Computed values

Formula, Method, Remark, Result
Si₀.₈₄Ba₀.₀₆B₀.₀₅La₀.₀₅O₁.₃₃N₀.₃₇ glass, r2SCAN+rVV10, a learned potential made the glass, electronic dielectric constant εel 2.71; zero-frequency dielectric constant 6.33
amorphous Sn77Zr23 oxide, r2SCAN+rVV10, a learned potential made the glass, harmonic specific heat at 500 K 0.462 J/(g K); harmonic specific heat at 600 K 0.478 J/(g K)
Al₀.₈Sc₀.₂O₀.₈₃N₀.₄₅ glass, r2SCAN+rVV10, a learned potential made the glass, average Al Born effective charge Z* 2.68 e; average N Born effective charge Z* -2.43 e; average O Born effective charge Z* -2.12 e; average Sc Born effective charge Z* 3.45 e
"HfO₂–ZrO₂–TiO₂ glass (47 mol% HfO₂, 40 mol% ZrO₂, 13 mol% TiO₂)", r2SCAN meta-GGA, a learned potential made the glass, zero-frequency dielectric constant 23.253